1. In3PAsSb (space group P3m1, trigonal), neutral Sb vacancy (VSb), 24-atom supercell: PBEsol (remark: doubtful) total spin magnetic moment of the cell 0.432 Bohr magnetons, largest atomic spin magnetic moment 0.043 Bohr magnetons
2. MoPt2-type VPt2 (space group Immm), (010) surface, 7.6 Å film: PBE workfunction 4.43 eV
3. GeC3 (space group P-4m2): PET-OMat-S (machine-learned potential) maximum phonon frequency at Γ (simulation cell) 991.8 1/cm
4. Hf2ZrC3 (hafnium zirconium carbide) (space group C2/m, monoclinic): PBEsol formation energy per atom -1.00 eV/atom